reaction Sc(MeCp)3* + H* → Sc(MeCp)2* + MeCpH* on Al/Sc-terminated Al3Sc(111), MeCpH: 1-methylcyclopentadiene by rev-vdW-DF2 (remark: the saddle is only one stage's, and another may be higher; DFT didn't follow the whole path) => Sc-C distance in the transition state (breaking bond) 2.46 Å, C-H distance in the transition state (forming bond) 1.31 Å, magnitude of the transition state's imaginary frequency (rigid slab) 407 cm-1, net Bader charge on the adsorbate in the transition state -0.52 e, zero-point correction to the forward barrier -0.04 eV
reaction Sc(Cp)* → Sc* + (Cp)* on Sc/Si-terminated ScSi(010) (axes c < a < b) by rev-vdW-DF2 (remark: DFT didn't follow the whole path) => Sc-C distance in the transition state (breaking bond) 3.26 Å, magnitude of the transition state's imaginary frequency (rigid slab) 24 cm-1, net Bader charge on the adsorbate in the transition state -0.34 e, zero-point correction to the forward barrier 0.01 eV